DFT results

V₄Pd (010) (Fmmm), 6.4 Å thick layer | MEAM (force field) | γ_surf: 2.54 J/m^2
Cu₆Al (112̄0) (R3̄m), 6.5 Å thick layer | hybrid DFT (HSE06) (remark: doubtful: it includes the strain energy of another functional's geometry) | γ_surf: 1.29 J/m^2
Hf₆N₅ (110) (C2/m), 13.7 Å thick layer | r2SCAN+rVV10 (remark: doubtful: it includes the strain energy of another functional's geometry) | γ_surf: 2.70 J/m^2
KNCO (112̄0) (R3m), 8.3 Å thick layer | DFT (r2SCAN) | γ_surf: 0.19 J/m^2